First-principles data

GaN, complex of a S-for-N substitution and a F-for-N substitution (S(N)–F(N)), net spin 1 μB at charge +2 and 0 μB at charge +1 | r2SCAN (remark: one charge is never the lowest (negative U); the pair isn't bound at some charges; such barriers missed their lab check, and real ones can be far lower) | classical capture barrier from the configuration-coordinate curves (electron capture at charge +2) 0.04 eV | Marcus capture barrier (electron capture at charge +2) 0.04 eV | Marcus capture barrier (hole capture at charge +1) 0.00 eV
A-La₂O₃, C-for-O substitution (C(O)), net spin 0 μB at charge +4 and 1 μB at charge +3, in a metastable form at charge +4 | r2SCAN (remark: one charge is never the lowest (negative U); the host also self-traps holes; such barriers missed their lab check, and real ones can be far lower) | classical capture barrier from the configuration-coordinate curves (hole capture at charge +3) 0.11 eV | Marcus capture barrier (hole capture at charge +3) 0.11 eV
HfZrO4 (space group Pc), Y on Zr's site next to a vacancy of O, on the O site with 1 Hf + 2 Zr neighbours at a mean 2.11 Å, net spin 0 μB at charge +1 and 1 μB at charge 0 | DD-r²SCAN (remark: such barriers missed their lab check, and real ones can be far lower) | classical capture barrier from the configuration-coordinate curves (electron capture at charge +1) 0.19 eV | Marcus capture barrier (electron capture at charge +1) 0.17 eV
beta-Ga₂O₃ (space group C2/m, no. 12), complex of the Ga vacancy and a Zr-for-Ga substitution (V(Ga)–Zr(Ga)), on the Ga site with 4 O neighbours at a mean 1.84 Å and the Ga site with 4 O neighbours at a mean 1.84 Å, net spin 2 μB at charge 0 and 1 μB at charge -1 | DD-r²SCAN (remark: it has rearranged away from the named sites; one charge is never the lowest (negative U); from an extrapolated curve; such barriers missed their lab check, and real ones can be far lower) | classical capture barrier from the configuration-coordinate curves (electron capture at charge 0) 0.39 eV
cubic Sc₂O₃, Sc vacancy (V(Sc)), on the Sc site with 6 O neighbours at a mean 2.12 Å, net spin 0 μB at charge -1 and 1 μB at charge -2, in a metastable form at charge -2 | HSE06 (remark: one charge is never the lowest (negative U); a lower electronic state was found; the carrier changes its orbital on the way; one vibration describes it poorly; from an extrapolated curve; such barriers missed their lab check, and real ones can be far lower) | classical capture barrier from the configuration-coordinate curves (electron capture at charge -1) 0.04 eV
BN (space group F-43m), C on N's site, net spin 0 μB at charge +1 and 1 μB at charge 0 | r2SCAN (remark: one charge would lose its carrier to a band; such barriers missed their lab check, and real ones can be far lower) | classical capture barrier from the configuration-coordinate curves (hole capture at charge 0) 0.13 eV
Ge, complex of a C substitutional and a C substitutional (C(Ge)–C(Ge)), net spin 0 μB at charge 0 and 1 μB at charge -1 | HSE06 (remark: a lower electronic state was found; the pair isn't bound at some charges; one vibration describes it poorly; such barriers missed their lab check, and real ones can be far lower) | classical capture barrier from the configuration-coordinate curves (hole capture at charge -1) 0.11 eV
bixbyite In₂O₃ (space group Ia3̄, no. 206), Co-for-In substitution (Co(In)), on the In site with 6 O neighbours at a mean 2.18 Å, net spin 4 μB at charge 0 and 3 μB at charge -1 | HSE06 (remark: the carrier changes its orbital on the way; a real capture probably passes through an excited state; such barriers missed their lab check, and real ones can be far lower) | classical capture barrier from the configuration-coordinate curves (electron capture at charge 0) 0.03 eV | Marcus capture barrier (electron capture at charge 0) 0.03 eV
cubic diamond (C), complex of a Mg substitutional and a Ge substitutional (Mg(C)–Ge(C)), net spin 1 μB at charge -1 and 0 μB at charge -2 | HISS (remark: it has rearranged away from the named sites; the pair isn't bound at some charges; such barriers missed their lab check, and real ones can be far lower) | classical capture barrier from the configuration-coordinate curves (electron capture at charge -1) 0.01 eV | Marcus capture barrier (electron capture at charge -1) 0.03 eV
α-Al₂O₃, C-for-O substitution (C(O)), net spin 1 μB at charge -1 and 0 μB at charge -2, in a metastable form at charge -2 | HSE06 (remark: such barriers missed their lab check, and real ones can be far lower) | classical capture barrier from the configuration-coordinate curves (electron capture at charge -1) 0.31 eV | Marcus capture barrier (electron capture at charge -1) 0.29 eV
GaP, Ta-for-Ga substitution (Ta(Ga)), net spin 1 μB at charge +1 and 2 μB at charge 0 | HISS (remark: from an extrapolated curve; such barriers missed their lab check, and real ones can be far lower) | classical capture barrier from the configuration-coordinate curves (hole capture at charge 0) 1.45 eV
anatase (TiO₂), Fe-for-Ti substitution (Fe(Ti)), net spin 4 μB at charge +2 and 3 μB at charge +1 | DD-r²SCAN (remark: the same atoms are lower as another defect; the spin is unsure; the carrier changes its orbital on the way; the host also self-traps holes; from an extrapolated curve; such barriers missed their lab check, and real ones can be far lower) | classical capture barrier from the configuration-coordinate curves (hole capture at charge +1) 0.00 eV
ZnSe, Fe-for-Zn substitution (Fe(Zn)), net spin 5 μB at charge +1 and 4 μB at charge 0 | DD-r²SCAN (remark: such barriers missed their lab check, and real ones can be far lower) | classical capture barrier from the configuration-coordinate curves (hole capture at charge 0) 0.11 eV | Marcus capture barrier (hole capture at charge 0) 0.10 eV
rutile SnO2 (space group P42/mnm), C on O's site, net spin 1 μB at charge +3 and 0 μB at charge +2 | HSE06 (remark: it has rearranged away from the named sites; the same atoms are lower as another defect; one vibration describes it poorly; from an extrapolated curve; such barriers missed their lab check, and real ones can be far lower) | classical capture barrier from the configuration-coordinate curves (electron capture at charge +3) 0.36 eV | Marcus capture barrier (electron capture at charge +3) 0.16 eV | Marcus capture barrier (hole capture at charge +2) 0.00 eV
monoclinic HfO₂ (space group P2₁/c, no. 14), complex of H in an interstitial position and an In-for-Hf substitution (Hᵢ–In(Hf)), net spin 1 μB at charge -1 and 0 μB at charge -2, in a metastable form at charge -1 | r2SCAN (remark: one charge is never the lowest (negative U); the pair isn't bound at some charges; the host also self-traps holes; from an extrapolated curve; such barriers missed their lab check, and real ones can be far lower) | classical capture barrier from the configuration-coordinate curves (hole capture at charge -2) 0.13 eV
GaAs, Ti in an interstitial position (Tiᵢ), net spin 2 μB at charge +2 and 3 μB at charge +1 | DD-r²SCAN (remark: such barriers missed their lab check, and real ones can be far lower) | classical capture barrier from the configuration-coordinate curves (electron capture at charge +2) 1.30 eV | Marcus capture barrier (electron capture at charge +2) 1.15 eV | Marcus capture barrier (hole capture at charge +1) 0.34 eV
β-Si3N4 (space group P63/m), P on Si's site next to a vacancy of N, on the N site with 3 Si neighbours at a mean 1.74 Å, net spin 1 μB at charge +1 and 0 μB at charge 0 | r2SCAN (remark: one charge is never the lowest (negative U); from an extrapolated curve; such barriers missed their lab check, and real ones can be far lower) | classical capture barrier from the configuration-coordinate curves (hole capture at charge 0) 0.02 eV
Si, complex of a Pt substitutional and an As substitutional (Pt(Si)–As(Si)), net spin 1 μB at charge 0 and 2 μB at charge -1 | DD-r²SCAN (remark: the spin is unsure; such barriers missed their lab check, and real ones can be far lower) | classical capture barrier from the configuration-coordinate curves (electron capture at charge 0) 0.01 eV | Marcus capture barrier (electron capture at charge 0) 0.01 eV | Marcus capture barrier (hole capture at charge -1) 1.52 eV
AlN, complex of the Al vacancy and a Zn-for-Al substitution (V(Al)–Zn(Al)), net spin 2 μB at charge 0 and 3 μB at charge -1 | r2SCAN (remark: the spin is unsure; may be a broken-symmetry spin state; such barriers missed their lab check, and real ones can be far lower) | classical capture barrier from the configuration-coordinate curves (hole capture at charge -1) 0.16 eV | Marcus capture barrier (hole capture at charge -1) 0.14 eV
MgO, Tc-for-Mg substitution (Tc(Mg)), net spin 2 μB at charge +3 and 3 μB at charge +2 | HISS (remark: such barriers missed their lab check, and real ones can be far lower) | classical capture barrier from the configuration-coordinate curves (hole capture at charge +2) 0.14 eV | Marcus capture barrier (hole capture at charge +2) 0.14 eV
ZnO, vanadium-for-Zn substitution, net spin 0 μB at charge +3 and 1 μB at charge +2 | r2SCAN (remark: such barriers missed their lab check, and real ones can be far lower) | classical capture barrier from the configuration-coordinate curves (hole capture at charge +2) 0.13 eV
CdTe, Re-for-Cd substitution (Re(Cd)), net spin 4 μB at charge +1 and 5 μB at charge 0, in a metastable form at charge +1 | DD-r²SCAN (remark: from an extrapolated curve; such barriers missed their lab check, and real ones can be far lower) | classical capture barrier from the configuration-coordinate curves (hole capture at charge 0) 0.23 eV
α-quartz SiO₂, complex of H in an interstitial position and the Si vacancy (Hᵢ–V(Si)), net spin 1 μB at charge -2 and 0 μB at charge -3, in a metastable form at charge -2 | DD-r²SCAN (remark: one charge is never the lowest (negative U); an unsure charge correction; such barriers missed their lab check, and real ones can be far lower) | classical capture barrier from the configuration-coordinate curves (electron capture at charge -2) 1.57 eV | Marcus capture barrier (electron capture at charge -2) 1.51 eV
AlAs, Al on the As site (Al(As)), net spin 3 μB at charge +1 and 2 μB at charge 0 | HISS (remark: the carrier changes its orbital on the way; from an extrapolated curve; such barriers missed their lab check, and real ones can be far lower) | classical capture barrier from the configuration-coordinate curves (electron capture at charge +1) 0.68 eV
4H-SiC (space group P63mc), O on C's site next to Sc on Si's site, on the hexagonal site of C and the quasi-cubic site of Si, net spin 1 μB at charge 0 and 0 μB at charge -1 | r2SCAN (remark: from an extrapolated curve; such barriers missed their lab check, and real ones can be far lower) | classical capture barrier from the configuration-coordinate curves (hole capture at charge -1) 1.46 eV
cubic Y2O3 (space group Ia-3), Bi on Y's site, on the Y site with 6 O neighbours at a mean 2.28 Å, net spin 1 μB at charge -1 and 0 μB at charge -2, in a metastable form at charge -2 | r2SCAN (remark: one charge is never the lowest (negative U); such barriers missed their lab check, and real ones can be far lower) | classical capture barrier from the configuration-coordinate curves (electron capture at charge -1) 0.05 eV | Marcus capture barrier (electron capture at charge -1) 0.05 eV